According to PBE, I incorporated on the S sublattice (I(S)) (site 1 of 4) in monoclinic HgMg₄ZnS₄Se₂ in Cm (1 out of 8) has a substitution energy of 1.76 eV.
At the PET-OMat-S (machine-learned potential) level, Cd incorporated on the Zn sublattice (Cd(Zn)) in rhombohedral zinc metasilicate in R32 (1 out of 8) shows a substitution energy of 1.51 eV.
At the PBE level, Ba substituting for Cs in CsKAgGaF6 in F-43m (1 in 4) shows a substitution energy of -1.52 eV.
At the PBE level, Au incorporated on the Pt sublattice (Au(Pt)) (site 2 of 3) in trigonal Pt₃NiAl₆ in P3m1 (1 out of 9) (remark: doubtful: it includes the strain energy of another functional's geometry) shows a substitution energy of 1.41 eV.
According to PBE, As incorporated on the S sublattice (As(S)) (next to 3 Hf) in trigonal HfTiS₂Se₂ in P3m1 (1 out of 8) (remark: doubtful: it includes the strain energy of another functional's geometry) has a substitution energy of 2.50 eV.
At the r2SCAN level, Te incorporated on the Sb sublattice (Te(Sb)) in tetragonal KCdSb in P4/nmm (1 out of 8) (remark: doubtful) shows a substitution energy of -0.55 eV.
At the r2SCAN level, Sn incorporated on the In sublattice (Sn(In)) in hexagonal In₂GaAlO₆ in P-6m2 (1 out of 6) (remark: doubtful: it includes the strain energy of another functional's geometry) shows a substitution energy of 1.44 eV.
According to PET-OMat-S (machine-learned potential), Ag incorporated on the Si sublattice (Ag(Si)) in rutile-type silica (1 out of 8) has a substitution energy of 10.36 eV.